Simulation summary

- CaCu9Cd2 in P4/mbm, (100) surface, 4.1 Å film: DFT (LDA) work function 4.45 eV
- rhombohedral vanadium cobalt nickel silicide V₂CoNiSi₂ in R3̄m, (112̄0) surface plane, 5.7 Å film: DFT (PBEsol) work function 4.45 eV
- orthorhombic ruthenium boride Ru₃B in Cmcm, (110) surface plane, 13.3 Å film: DFT (PBEsol) work function 4.54 eV
- BaAu4As2 in C2/m, (100) surface, 12.0 Å film: rVV10 work function 4.14 eV
- monoclinic In-Au-Sn-Bi compound InAu₂SnBi in C2/m, (010) surface plane, 8.9 Å film: DFT (PBEsol) work function 4.29 eV
- Cu2Te in Cmcm, sheet, 1 layer: r2SCAN+D3(BJ) work function 4.31 eV
- trigonal Sr-Pt-Sn compound Sr₂PtSn₆ in P3̄m1, (101̄0) surface plane, 11.6 Å film: DFT (LDA) work function 3.44 eV
- tetragonal V-Co-Ga compound VCo₃Ga₂ in P4/mmm, (110) surface plane, 7.6 Å film: HSE12s work function 4.60 eV
- tetragonal zirconium selenide Zr₃Se₂ in I4/mmm, (100) surface plane, 7.3 Å film: TASK work function 3.01 eV
- Ag2Te2Se in C2/m, (010) surface, 8.2 Å film: hybrid DFT (HSE06) work function 5.25 eV
- rhombohedral molybdenum gallium carbide Mo₂GaC in R3m, (112̄0) surface plane, 7.5 Å film: DFT (PBEsol) work function 4.11 eV
- tetragonal Ta-Nb compound Ta₂Nb in I4/mmm, (100) surface plane, 8.2 Å film: hybrid DFT (HSE06) work function 3.58 eV
- tetragonal Pt-Ag compound Pt₅Ag₄ in I4/mmm, (100) surface plane, 8.5 Å film: DFT (r2SCAN) work function 4.74 eV
- tetragonal Ag-Cu compound Ag₄Cu in I4/m, (101) surface plane, 10.0 Å film: DFT (LDA) work function 4.45 eV
- orthorhombic C₂NbSi in Pmn2₁, (100) surface plane, 9.5 Å film: DFT (r2SCAN) work function 4.20 eV
- tetragonal Ca-Mg-Y compound CaMg₂Y₃ in P4/mmm, (110) surface plane, 10.6 Å film: hybrid DFT (HSE06) work function 3.26 eV
- rhombohedral Au-Ag compound Au₇Ag₆ in R3̄m, (101̄1) surface plane, 9.3 Å film: hybrid DFT (HSE06) work function 4.46 eV
- hexagonal yttrium aluminum antimonide Y₆AlSb₂ in P6̄2m, (101̄0) surface plane, 14.1 Å film: HSEsol work function 3.05 eV
- tetragonal barium yttrium bismuth sulfide Ba₂Y₂Bi₂S in I4/mmm, (100) surface plane, 12.9 Å film: rev-vdW-DF2 work function 2.81 eV
- tetragonal Au-Ag compound AuAg₄ in I4/mmm, (110) surface plane, 6.1 Å film: DFT (PBEsol) work function 4.57 eV
- cubic platinum(IV) sulfide in Fd3̄m, (001) surface plane, 5.0 Å film: DFT (PBEsol) work function 5.64 eV
- trigonal Mg-Ir-Pd compound Mg₆IrPd₂ in P3̄m1, (101̄0) surface plane, 7.9 Å film: optB86b-vdW work function 3.90 eV
- HfMoN2 in Pnma, (100) surface, 8.1 Å film: DFT (PBEsol) (remark: doubtful: the cell's symmetry or starting geometry may have kept it from a lower structure) work function 4.46 eV
- tetragonal cobalt monoboride in I4₁/amd, (110) surface plane, 5.2 Å film: SOGGA work function 5.34 eV
- rhombohedral titanium tantalum niobium carbide TiTaNb₂C₃ in R3m, (112̄0) surface plane, 7.8 Å film: hybrid DFT (HSE06) work function 3.53 eV
- Hf2TiSe6, V substituting for Ti in a sheet, 1 in 4: r2SCAN+D3(BJ) work function 5.73 eV
- orthorhombic BrCoTe in Pmmn, freestanding sheet, 2 layers: hybrid DFT (HSE06) (remark: doubtful) work function 6.51 eV
- YCuP, (11-20) film, about 8 Å thick (on the ordered crystal's own axes), with Au for the outermost Cu: DFT (r2SCAN) work function 4.67 eV
- Ti-Rh compound TiRh₂, (010)-cut slab, about 12 Å thick, with Ta for the outermost Ti: HSE03 work function 4.89 eV
- rhombohedral tin selenide Sn₃Se₄ in R3̄m, freestanding sheet, 1 layer: DFT (LDA) work function 5.21 eV
- Hf2Ti2Se5Te3 in Pm, sheet, 3 layers: vdW-DF-cx work function 5.14 eV
- tetragonal CdGeSe₄Tl₂ in I4̄2m, (001) surface plane, 13.4 Å film: DFT (r2SCAN) (remark: doubtful) work function 5.44 eV